Within r²SCAN+SOC, mobile electrons in SmRh3C (Pm-3m) (remark: The undoped crystal's own electrons and holes change the coefficient by 10 μV/K or more up to 10²¹ per cm³ at 300 K, up to 10²¹ at 600 K and up to 10²¹ at 900 K, and the second set's often at heavier doping and lower temperature too. Those values hang on the overlap, and on giving electrons and holes the same relaxation time. r2SCAN can close a real gap. In the DFT code and without spin-orbit coupling, HSE06 gives these bands no gap) is found to have a Seebeck coefficient α for a doping density of 1e+18/cm³ at 600 K of -12 uV/K, a Seebeck coefficient α for a doping density of 1e+19/cm³ at 600 K of -13 uV/K, a Seebeck coefficient α for a doping density of 1e+20/cm³ at 600 K of -13 uV/K and a Seebeck coefficient α for a doping density of 1e+21/cm³ at 600 K of -16 uV/K. Mobile electrons in YWN3 (Ama2) was studied in HSE06+SOC, where its Seebeck coefficient α for a doping density of 1e+18/cm³ at 600 K equals -612 uV/K, its Seebeck coefficient α for a doping density of 1e+19/cm³ at 600 K equals -413 uV/K, its Seebeck coefficient α for a doping density of 1e+20/cm³ at 600 K equals -218 uV/K and its Seebeck coefficient α for a doping density of 1e+21/cm³ at 600 K equals -50 uV/K. Within HSE06+SOC, mobile electrons in MgHfN2 (Pnma) is found to have a Seebeck coefficient α for a doping density of 1e+18/cm³ at 600 K of -570 uV/K, a Seebeck coefficient α for a doping density of 1e+19/cm³ at 600 K of -373 uV/K, a Seebeck coefficient α for a doping density of 1e+20/cm³ at 600 K of -184 uV/K and a Seebeck coefficient α for a doping density of 1e+21/cm³ at 600 K of -57 uV/K. Electrons in Pd3Ga7 (Im-3m) was studied in HSE06+SOC, where its Seebeck coefficient α for a doping density of 1e+18/cm³ at 600 K equals 2 uV/K, its Seebeck coefficient α for a doping density of 1e+19/cm³ at 600 K equals 2 uV/K, its Seebeck coefficient α for a doping density of 1e+20/cm³ at 600 K equals 2 uV/K and its Seebeck coefficient α for a doping density of 1e+21/cm³ at 600 K equals 4 uV/K.